First-principles data

* LiLa$_2$LuSi$_2$O$_8$F$_2$ (P2$_1$): PBE0 density 5.52 g/cm³, energy above competing phases 43 meV/atom
* Hf$_3$C$_2$Sb$_2$ (R$\bar{3}$m): r²SCAN density 10.00 g/cm³, energy above competing phases 0 meV/atom, cohesive energy 6.45 eV/atom, states at Fermi level 0.17 per eV per atom
* Zr30In4BCBi18 (P31m): r²SCAN density 9.50 g/cm³, cohesive energy 4.85 eV/atom, states at Fermi level 0.44 per eV per atom
* LiZnGe$_3$N$_5$ (P2$_1$): r²SCAN density 5.36 g/cm³, energy above competing phases 41 meV/atom, cohesive energy 4.23 eV/atom